Computed values

Compound  Symmetry  System  Method  Remark  Result
uncoated θ-TaN(0001) whose outermost layer is Ta  -  ordered monolayer of the thiol C10H5F17S (R-SH → RS* + ½ H2, R = 1H,1H,2H,2H-perfluorodecyl), 2.69 molecules per square nanometre, with 1 in the computational cell  BEEF-vdW on rev-vdW-DF2 geometries  not checked against measurements; the uncoated surface has a lower, rebuilt form  SAM formation energy per molecule vs the unfunctionalized surface and gas-phase precursor (negative if exothermic) -3.35 eV
an intermediate of the gas-phase ligand exchange Nb((CH3)3CN)(N(CH3)2)3 + SiH2I2 → Nb((CH3)3CN)(N(CH3)2)2I + SiH2IN(CH3)2  -  singlet, with both the old and the new bonds  ωB97X-D3(BJ)  -  entropy relative to the separated reactants at 298 K and 1 bar -206.1 J/(mol K); total Hirshfeld charge of the reactant 1 fragment 0.20 e
elementary step HCOOH* → HCO* + OH* over Rh(111) at a (Cp) precoverage of 1.3 per nm²  -  in-plane cell area 1.57 nm²  harmonic transition-state theory on RPBE//rev-vdW-DF2  any barrier to entering the layer is left out  base-10 logarithm of the reaction probability per incident gas molecule at 300 °C, if not blocked by the layer -10.3
the aqueous cleavage of the B-N bond of B(OH)2-NHBH2 (a cluster model of boron nitride) by water  -  3 further explicit waters, in pure water, associative path  ωB97M-V/SMD//B3LYP-D4  this method missed its lab check; a lower path may exist  gas-phase electronic energy component of the Gibbs free energy of activation at 25 °C 102.1 kJ/mol; contribution of implicit solvation to the free energy of activation at 25 °C -37.7 kJ/mol; vibrational zero-point term in the activation Gibbs energy at T = 25 °C -6.0 kJ/mol; ΔH‡_thermal (25 °C, excl. ZPE) -1.5 kJ/mol
zirconium(III) nitride  #225  iridium incorporated on the zirconium sublattice, rich limits from the elemental reference phases or the onset of spontaneous vacancy formation, neglecting secondary compound phases  optB86b-vdW on r²SCAN geometries  not checked against measurements  heat of solution of bulk iridium at the Zr-rich limit 5.36 eV; heat of solution of bulk iridium at the N-rich limit 2.54 eV
elemental silicon-I  -  boron-selenium pair (B_{Si}–Se_{Si}), global-minimum configuration found for each charge state  HSE06  -  relaxation volume in charge state 0 -12.0 Å³; biaxial strain coefficient of the formation energy, (001) plane, tensile strain positive, charge state q = 0 92 meV/%; lowest slope of formation energy vs. tensile strain among defect orientations, uniaxial stress along [110], charge 0 35 meV/%; rate of change of the formation energy with uniaxial-stress tensile strain along [110], q = 0, highest value over orientations 51 meV/%
Si0.5Ge0.5(100) slab with one Si-bound OH and one Ge-bound H per dimer, alternating between the two sides of the row  -  C atom (in C4F6; bonded to 2 F and C, and to Si of the surface) of reacted hexafluorobutadiene (inserted into a surface Ge-Si bond), adsorbed at an areal density of 0.82/nm²  r²SCAN+rVV10  one random arrangement of the alloy; other products may be lower  bond length d(C-F) 1.39 Å; bonded C–C distance 1.53 Å; d(C–Si_surf) 1.98 Å; height h above the top non-H atom of the adsorbate-free slab 0.0 Å
bare GaP(110)  -  etch step *PH2 + *PH → *P + PH3(g) (PH3 forming from PH2 and a neighbouring PH; once the site has reacted with 3 HBr), 1.25 nm² cell  r²SCAN+rVV10  -  Δμ⊥ per cell (initial surface → TS, outward positive) -0.01 e Å
zinc-blende cadmium(II) telluride  #216  scandium incorporated on the cadmium sublattice  DD-RSH-CAM  a further charge may be stable; this method missed its lab check  upper limit of the stable charge-state range 1 e; q_min (lowest stable charge state) 0.00 e
zinc-blende-type AlN alloyed with Be and Zr at cation fractions of 4.17% and 4.17%, respectively  -  0 GPa, Al44Be2Zr2N48 quasirandom supercell, single configuration  r2SCAN  not checked against measurements  lattice constant a 4.384 Å
α-quartz silicon(IV) oxide  #154  gallium-germanium pair (Ga_{Si}–Ge_{Si}), charge +1, spin 1, about C1 symmetry, nucleus: O with 1 Ge at 1.83 Å and 1 Ga at 1.95 Å, with the most spin  DD-PBE0 on HSE06 geometries  -  isotropic hyperfine parameter a for ¹⁷O -32.1 MHz; anisotropic ¹⁷O hyperfine coupling constant b (A∥ = a + 2b) -69.7 MHz; ¹⁷O quadrupolar coupling constant CQ -14.5 MHz; Voronoi atomic spin population ρ 0.957 electrons
perovskite SrTiO3 with 4 Pb for Sr in 8 formula units  -  one quasi-random cell, stress-free, space group P42mc  PBEsol  not checked against measurements  theoretical E_gap 1.86 eV